Simulation summary

GGA-PBEsol gives the (100) PRuS surface in P21/c (16.0 Å thin film) a specific surface energy of 1.40 J/m². r²SCAN predicts that a neutral Si vacancy in AuSiAs in P1 (36-atom cell, from the pure elements) has a defect formation enthalpy ΔH_f of 2.96 eV. r²SCAN+rVV10 predicts that Ni on the Nb site in 1T-niobium(IV) sulfide (1/9 substitution) has a DOS within ~0.4 eV of E_F of 0.488 states/eV per atom. MS-B86bl predicts that the (10-10) Al2CaMgPt2 surface in P-3m1 (15.2 Å thin film) has a WF of 4.14 eV. PET-OMat-S (machine-learned potential) gives HfMn2Ti3 in P4/mmm a K_0 of 124 GPa. vdW-DF-C09 gives the (10-10) AuZn5 surface in P-62m (12.4 Å thin film) a WF of 3.15 eV. GGA-PBEsol predicts that Sn on the Sb site (site 4 of 5) in Al3Ga3PSb5 in Pmm2 (1/10 substitution) has a computed ε(lowest unoccupied) − ε(highest occupied) of 0.000 eV. GGA-PBEsol gives Cd on the Ga site (next to 1 In, 1 S and 2 Se) in a sheet of GaIn3SSe3 (1/4 substitution) a conduction band minimum below the vacuum level of 5.65 eV. HSE06 predicts that a neutral Ca vacancy defect (next to 4 Ca and 12 Pt) in Ca3LaPt8 in P3m1 (36-atom simulation cell) has a DOS within ~0.4 eV of E_F of 0.379 states/eV per atom. rev-vdW-DF2 gives a (11-20) slab of cesium dibromoiodate(I) in R-3m (12.8 Å thin film) an ionization potential (IP) of 6.02 eV. r²SCAN gives a neutral Mo-on-Al antisite in Al2MoO9Sr3 in P-3m1 (45 atoms per supercell, pure elements as reference) a defect formation enthalpy ΔH_f of 3.05 eV. r²SCAN gives the (100) Cl5Cs2MoO surface in I4mm (3.6 Å thin film) a conduction band minimum below the vacuum level of 4.08 eV.